Calculated properties

With r²SCAN+rVV10, we obtain for a 2-atom Sn nanocluster on a single-layer 1T-SnS₂ nanosheet (adsorbed without reacting with the surface) (remark: this method missed its lab check) a ΔE(upright or heaped − flat-lying) of 1.15 eV.

Calculations on the gas-phase protolysis Ir(acac)(CO)2 + (CH3)2NNH2 → Ir(CH3N(CH3)NH)(CO)2 + Hacac (Hacac: acetylacetone (enol), acac: acetylacetonate) with ωB97M-V//ωB97X-D3(BJ) yield a κ_Eck at 100 °C for the highest-lying TS of 1, a κ_Eck at 200 °C for the highest-lying TS of 1, a κ_Eck at 300 °C for the highest-lying TS of 1 and a κ_Eck at 400 °C for the highest-lying TS of 1.

With LAK ΔSCF on r²SCAN geometries, we obtain for a Zr atom (bonded to 5 O at 2.06 to 2.33 Å and 2 N at 2.09 to 2.73 Å; bonded to the added N; 2.7 Å into the amorphous ZrO2 from the electrode's outer plane) at N on O's site (2.0 Å into the amorphous ZrO2 from the electrode's outer plane) in a stack of TiN(001)/a-ZrO₂/TiN(001) (+5.2 O/nm²) (remark: atoms' shifts narrowly missed their lab check; one small model of the interface; the shift's zero is unsure by a few tenths of an eV) a Zr 3d CLS vs. the mean BE 3–5.5 Å from the metal in defect-free a-ZrO₂ of -0.26 eV.

With r²SCAN+rVV10, we obtain for the band of the N-H stretch of hydrogen-bonded NH2 bonded to Ga (one mode per cell) at the reacting site after the step N-H* + SiMe3(NMe2) → N-SiMe3* + HNMe2 on (NH₂ + H)/GaN(101̄0) at full coverage (one NH₂ atop each surface Ga, one H atop each surface N) (cell area 1.0 nm²) (remark: the product may have lower forms) a mean bond length ⟨r⟩ of the stretching bonds of 1.021 angstrom, an axial component of the bond's Cartesian interatomic force constant of 38.6 eV/Å² and a H···N hydrogen bond distance of 2.19 angstrom.

Calculations on the (111) face of gallium phosphide (F4̄3m, No. 216) (slab thickness 18.9 Å, 1×1 cell, relaxed, interplanar spacing at the cleavage plane 2.36 Å, terminations Ga and P, P side, outermost P site) with r2SCAN meta-GGA (remark: may depend on the slab's thickness) yield a vertical shift from the bulk lattice site (positive towards the vacuum) of -0.06 angstrom, a magnitude of the lateral shift from the unrelaxed bulk position of 0.00 angstrom, a Bader charge of -0.72 e, a minimum P-Ga distance of 2.322 angstrom and a site-resolved magnetic moment of 0.14 Bohr magnetons.

Calculations on the loss of one H atom from adsorbed CHCCHCC to the Al/Ru-terminated RuAl(110) surface, leaving CHCCCC* and H* with RPBE//rev-vdW-DF2 yield a forward activation barrier from the adsorbed reactant of 1.52 eV.

With PBE0-D3(BJ)/SMD//B3LYP-D4 with 12 explicit outer waters, we obtain for the acid dissociation [Cd(C₆H₄O₂)(H₂O)₃] ⇌ [Cd(C₆H₄O₂)(OH)(H₂O)₂]⁻ + H⁺ in water (ligand, in any protonation state: catecholate) (remark: the same calculation in ωB97M-V/SMD missed its lab check; the method's mean absolute error on like measurements is 2.2 log units) a −log Ka at 25 °C of 9.4.

Calculations on a surface Ge atom (bonded to 3 Ge, and to S of the adsorbate; 0.7 Å below the adsorbate-free surface's top heavy atom) beside reacted SF4 (split into F2S (on Ge) and 2 × F (on Ge)) on bare (100)-oriented germanium surface with asymmetric dimers in a primitive (2×2) pattern (surface coverage 0.78 nm⁻²) with r²SCAN+rVV10 (remark: other products may be lower) yield a shortest Ge–Ge bond length of 2.44 angstrom, a longest Ge–Ge bond length of 2.56 angstrom and a bond length between surface Ge and adsorbate S of 2.28 angstrom.

Calculations on an In atom (with a share of the trapped electrons; neighbours O at 2.14, 2.23, 2.23 and 2.32 Å; nearest metal In at 2.97 Å; 1.98 Å from the defect) at an O vacancy holding one H (charge -1; as H on metal; the missing O was bonded to 3 In and 1 Zn; nearest metals In at 1.6 Å, In at 2.0 Å, Zn at 2.1 Å, In at 2.7 Å and In at 3.4 Å) in amorphous multicomponent oxide with In, Ga and Zn cations in a mole ratio of 5:1:3 with r2SCAN meta-GGA (remark: a learned potential made the glass; it may ionize in a larger cell; metals trap two of the electrons, and in HSE06 such forms are almost never as stable as charge +1) yield an increase in s-electron count within the atomic sphere relative to the same atom without the defect of 0.09.

Calculations on the aqueous conversion of [Ce(HPO4)(H2PO4)(H2O)4] (distorted pentagonal bipyramidal, doublet, ligand bound by 3 phosphoryl O, protonated at phosphoryl O ×3) to [Ce(HPO4)(H2PO4)(H2O)6] (dodecahedral, doublet, ligand bound by 2 phosphoryl O, protonated at phosphoryl O ×3) (balanced by liquid water; ligand, in any protonation state: phosphate) with ωB97M-V/SMD//B3LYP-D4 with no outer waters (remark: not checked against measurements) yield a standard Gibbs free energy change at 25 °C of 17.1 kJ/mol.

Calculations on a free-standing (101) slab of tetragonal (P42/nmc) ZrO₂ with 6 cation layers (3.6 × 3.6 × 5.2 Å cell setting, bare surfaces, 2 Zr replaced by In in the 2nd cation layer and 1 O removed from the slab per 45 Å² cell) with r²SCAN+rVV10 (remark: not checked against measurements) yield a mean doping-induced bond-vector change in cation layer 1 from the dopant-side face of 0.52 angstrom, a mean doping-induced bond-vector change in cation layer 2 from the dopant-side face of 0.33 angstrom, a mean doping-induced bond-vector change in cation layer 3 from the dopant-side face of 0.10 angstrom, a mean doping-induced bond-vector change in cation layer 4 from the dopant-side face of 0.03 angstrom, a mean doping-induced bond-vector change in cation layer 5 from the dopant-side face of 0.02 angstrom and a mean doping-induced bond-vector change in cation layer 6 from the dopant-side face of 0.06 angstrom.

With r²SCAN+rVV10, we obtain for a C atom (in C9H17N2Zr; bonded to H, 2 C and Zr; one of 5 alike) of the adsorbed product of the step Si-H* + ZrCp(NMe2)3 → Si-Zr(C5H5)(NMe2)2* + HNMe2 on Si(100)-(2×1), with one H on each dimer atom (coverage 0.85 per nm²) (remark: the product may have lower forms) a bonded C–H distance of 1.08 angstrom, a shortest C–C bond length of 1.41 angstrom, a longest C–C bond length of 1.42 angstrom, a bonded C–Zr distance of 2.51 angstrom and a height above the topmost non-hydrogen atom of the adsorbate-free surface of 3.8 angstrom.

Calculations on one Pt adatom on the Au(111) surface biaxially compressed by 1.5% with r²SCAN+rVV10 (remark: not checked against measurements) yield an adatom migration barrier for hopping in the most favorable direction of 0.124 eV.

Calculations on polar orthorhombic (Pca21) ZrO2 with Al on 3.12% of the cation sites and Cl on 1.56% of the anion sites (stress-free, one quasi-random Zr31AlO63Cl cell, uniform polarization reversal with the polar and spacer layers swapping roles) with r2SCAN meta-GGA (remark: not checked against measurements) yield an energy barrier to polarisation reversal, ΔEb of 35.2 meV per formula unit, a total energy change on polarization reversal with the dopant configuration frozen of 21.6 meV per formula unit and a spontaneous polarization Ps (half the switched charge along c) of 44.1 μC cm⁻².

Calculations on orthorhombic Pca2₁ Hf₀.₅Zr₀.₅O₂ ((101) film, 0% biaxial strain, Hf₁₆Zr₁₆O₆₄ SQS cell, homogeneous polarization switching via Pbcm with O crossing the cation planes) with HSE06 on r²SCAN+rVV10 geometries (remark: not checked against measurements) yield an energy barrier to polarisation reversal, ΔEb of 185.2 meV per formula unit.

With HSE06-D3(BJ)//r²SCAN+rVV10, we obtain for the reaction Hf* + 4 F* + NH3(g) → Hf vacancy + HfF3(NH2)(g) + HF(g) at a top Hf atom (originally bonded to 6 F) on (100) facet of HfF₄ (1.52 nm² surface cell) (remark: r2SCAN+rVV10 missed its lab check on which materials etch) an overall ΔE per removed atom of 4.34 eV.

Calculations on an O monovacancy near the interface of Al₂O₃-capped, As-terminated GaAs(001) (4.0 Å into the amorphous Al2O3 from interface 1, the upper As-terminated (001) face of GaAs against Al2O3, at a site bonded to 3 Al, Fermi level at the VBM of GaAs, against O2 molecules) with HISS (remark: one site in one model; not converged with the cell's size; a lower structure may be missing; not checked against measurements) yield a ΔEf, charge state +2 of 4.74 eV.

Calculations on an O atom (neighbours Ga at 1.82 Å (which has 4 O), Zn at 1.87 Å (4 O), Zn at 1.93 Å (4 O)) in a-GaZnO (Ga:Zn = 2:1) (quenched sample no. 7, free of defects, convolved with a 1 eV broadening function, energies calibrated on the observed peak of ZnO) with r²SCAN with a full core hole (remark: such values missed their lab check; a learned potential made the glass) yield an oxygen K-edge XAS onset (0.25 Mb cross-section threshold) of 532.26 eV, an O K-edge XAS centroid (528–548 eV) of 538.87 eV, a photon energy of the 1st of 2 absorption maxima at the oxygen K edge of 535.1 eV and an energy position of oxygen K-edge XANES peak 2 of 2 of 538.2 eV.

With HISS, we obtain for a •N≡Ga2Al center near the Si₃N₄ interface with polar Al₀.₂₅Ga₀.₇₅N surfaces (0.8 Å into the Al0.25Ga0.75N from interface 2, the N face, (000-1), of Al0.25Ga0.75N against Si3N4, total charge 0, reaction: N-H + H′2 → N-H′ + HH′) (remark: one path at one site in one model; more than one step, with one saddle converged; not checked against measurements) a forward reaction barrier of 2.19 eV and an energy of the transition state relative to the final state of 2.19 eV.

With r2SCAN meta-GGA, we obtain for an O atom (bonded to 2 Ga and 1 Zn; 3.98 Å from the defect) at an O vacancy (charge 0; the missing O was bonded to 3 Ga; nearest metals Ga at 1.5 Å, Ga at 1.6 Å, Ga at 2.2 Å, Ga at 3.1 Å and Zn at 3.5 Å) in amorphous Ga-Zn oxide (Ga:Zn = 5:1) (remark: not checked against measurements; a learned potential made the glass; with the core hole its sign may differ) an O 1s binding energy shift without final-state effects, relative to the O average in the defect-free film of 0.25 eV and an initial-state oxygen 1s core-electron binding energy minus that of the same atom without the defect of 0.00 eV.

With RPBE-D3//r²SCAN+rVV10, we obtain for HBr on clean anatase TiO₂(001) (not dissociated, surface concentration 0.78E14 cm-2) (remark: not checked against measurements; the real surface's reconstruction is left out; the surface is metastable, as it has a lower form; at best metastable, as a reacted form is lower in r2SCAN+rVV10; a bond of the surface opens) an electronic adsorption energy ΔE_ads, exothermic negative of -0.44 eV.

Calculations on the reaction Ga* + 3 F* + SiH4(g) → Ga vacancy + GaHF2(g) + SiH3F(g) at a top Ga atom (originally bonded to 5 F) on GaF₃(011̄2), fivefold site (2.01 nm² surface cell) with rev-vdW-DF2//r²SCAN+rVV10 (remark: r2SCAN+rVV10 missed its lab check on which materials etch) yield an overall ΔE per removed atom of 2.89 eV.

Calculations on an O vacancy with 2 neighboring O replaced by 2 N, near the a-La₂O₃/a-SiO₂ interface (1.8 Å into the a-La₂O₃ from interface 1) with HISS (remark: one site in one model; the defect moves or rebonds away from this site; a lower structure may be missing; involves a charge at which two N have bonded as N2 or its anion; includes a wider rearrangement of the stack; an unsure charge correction; not checked against measurements) yield a ΔE of passivation exchanging atoms with molecular N₂ and O₂ (negative means exothermic), EF = midgap of amorphous La₂O₃ of 6.54 eV.

Calculations on a Zn atom (bonded to 4 O; 4.00 Å from the defect) at an O vacancy holding two H (charge +2; as one H on metal and a hydroxyl; the missing O was bonded to 4 In; nearest metals In at 2.1 Å, In at 2.5 Å, In at 2.6 Å, In at 3.1 Å and In at 3.7 Å) in amorphous multicomponent oxide with In, Ga and Zn cations in a mole ratio of 3:1:1 with r2SCAN meta-GGA (remark: not checked against measurements; a learned potential made the glass; without the cell's charged background, about 0.2 eV higher per unit of positive charge; with the core hole its sign may differ) yield a Zn 1s binding energy shift without final-state effects, relative to the Zn average in the defect-free film of 0.47 eV and an initial-state zinc 1s core-electron binding energy minus that of the same atom without the defect of 0.41 eV.

Calculations on the gas-phase reaction GaMe2(iPr) → GaMe2 + iPr with a collision-limit estimate on CCSD(T)//PBE0-D3(BJ) (remark: not checked against measurements) yield a log₁₀ of the upper-bound high-pressure-limit rate coefficient in s⁻¹ at 400 °C of -2.8.

Calculations on the transition state of the gas-phase protolysis HfCl4 + PH3 → Hf(PH2)Cl3 + HCl (singlet path) with ωB97X-D3(BJ) yield a bond-breaking Hf···Cl distance of 2.72 angstrom, a Hf-Cl Mayer bond order (breaking bond) of 0.43, a bond-breaking H···P distance of 1.84 angstrom, a H-P Mayer bond order (breaking bond) of 0.34, a r_Hf–P (forming bond) of 2.64 angstrom and a BO_Mayer(Hf–P) of the forming bond of 0.82.

Calculations on the reaction Zr(OH)4* → Zr vacancy + Zr(OH)4(g) at a top Zr atom (originally bonded to 6 F; already out on the surface, 6.4 Å from its lattice site) on F-terminated m-ZrO₂(1̄11) (18.0 F nm⁻²) (rebuilt surface geometry, in-plane cell area 1.33 nm²) with HSE06-D3(BJ)//r²SCAN+rVV10 (remark: not checked against measurements; a state may be metastable; the surface has many rebuilt forms, and lower ones may exist; the surface is metastable, as it has a lower form) yield an energy required for desorption of the etch product of 3.81 eV.

With r²SCAN ΔSCF on r²SCAN+rVV10 geometries, we obtain for a surface Zr atom (bonded to 5 O, and to O of the adsorbate; 1.0 Å below the adsorbate-free surface's top heavy atom) beside reacted tBuOH (split into C4H9O (on Zr) and H (on O)) on clean monoclinic ZrO₂(1̄11) surface (surface coverage 0.75 nm⁻²) (remark: its lab check passed, but had no case like this; other products may be lower; less sure for a transition metal in a compound) a ΔEB(Zr 3d5/2) relative to the substrate line of -0.14 eV, an initial-state Zr 3d5/2 chemical shift referenced to the substrate signal of -0.29 eV and a core-hole screening contribution to the Zr 3d5/2 BE shift relative to the substrate signal of 0.15 eV.

Calculations on the reaction O-H* + WF6 → O-WF5* + HF (first ligand exchange) on α-quartz SiO₂(101̄0) terminated by vicinal silanols at 7.6 per nm² (1.31 nm² surface cell) with transition-state theory on r²SCAN+rVV10 (remark: this method missed its lab check on barriers) yield a log10 of the reaction rate per free site in s⁻¹ from the gas at 1 Torr and 100 °C of -1.6, a log10 of the reaction rate per free site in s⁻¹ from the gas at 1 Torr and 200 °C of -1.2, a log10 of the reaction rate per free site in s⁻¹ from the gas at 1 Torr and 300 °C of -0.9, a log10 of the reaction rate per free site in s⁻¹ from the gas at 1 Torr and 400 °C of -0.7, a log10 of the rate constant in s⁻¹ from the adsorbed state at 100 °C of 4.8 and a log10 of the rate constant in s⁻¹ from the adsorbed state at 200 °C of 6.1.

With r2SCAN meta-GGA, we obtain for a free-standing (101̄1) nanofilm (thickness 2.95 nm) of rhenium (P6₃/mmc, No. 194) (28-atomic-layer slab, Re-terminated on both sides with an unrelaxed first interlayer spacing of 0.35 Å) (remark: this method missed its lab check on elements' work functions) a Φ of 5.00 eV.

Calculations on P on Si's site next to a vacancy of C in 3C-SiC (F-43m) (3C polytype, charge +2, spin 1/2, about C3v symmetry, nucleus: Si with 4 C at 1.88 to 1.89 Å, 4.43 Å from the atom with the most spin, mean of 3 alike) with PBEsol on HSE06 geometries (remark: the isotropic part lacks core polarization) yield an isotropic HFCC of ²⁹Si of -5.80 MHz and a b(²⁹Si) (A∥ = a + 2b) of -0.46 MHz.

With RPBE//r²SCAN+rVV10, we obtain for the reaction CH3* + H* → CH4(g) (recombinative desorption) at two bonded surface atoms (Ga-CH3 and N-H) on GaN(101̄0), otherwise clean, with a single Sc in the closest top site of the same kind not bonded to the site (1.32 nm² surface cell) (remark: r2SCAN+rVV10 missed its lab check on barriers) an E_act of 2.38 eV and an activation energy of the reverse reaction starting from the adsorbed products of 1.38 eV.